Task: estimate the HSE06 result for HfPdCu in I4mm.
Answer: N(E) within ~0.2 eV of E_F 0.286 states/eV per atom and average Fermi velocity 6.528 10⁵ m/s

Q: What does PBEsol give for MgYAuAg in F4̄3m?
A: The N(E) within ~0.2 eV of E_F is 0.626 states/eV per atom, the average Fermi velocity is 5.900 10⁵ m/s, the shear modulus (VRH average) is 20.85 GPa, the E_VRH is 57.82 GPa, the C11 is 109.4 GPa and the C12 is 72.88 GPa.

Task: estimate the r²SCAN+D3(BJ)-ATM result for the ScCuB(100) surface in Cmcm (film 6.8 angstroms in thickness).
Answer: N(E) within ~0.2 eV of E_F 0.629 states/eV per atom

Q: What does HSE06 give for the (110) surface of SrCa2Al in P4mm (10.9 Å film)?
A: The N(E) within ~0.2 eV of E_F is 0.675 states/eV per atom.

Task: estimate the HSE06 result for a (110)-oriented film of YAuAgIn (thickness ≈ 10 Å, Cd substituted for the outermost Ag).
Answer: N(E) within ~0.2 eV of E_F 0.403 states/eV per atom

Task: estimate the BEEF-vdW result for the Mg₄PdZn₂(0001) surface in R3̄m (film 7.2 angstroms in thickness) (remark: doubtful).
Answer: N(E) within ~0.2 eV of E_F 0.380 states/eV per atom

Q: What does HSE06 give for the Ca₂ScPd₃(110) surface in P4/mmm (film 9.5 angstroms in thickness)?
A: The N(E) within ~0.2 eV of E_F is 0.371 states/eV per atom.

Task: estimate the LDA result for a (001)-oriented film of Ta₅Mo₂ (thickness ≈ 14 Å, indexed as {310} in the underlying cubic cell, Hf substituted for the outermost Ta).
Answer: N(E) within ~0.2 eV of E_F 1.031 states/eV per atom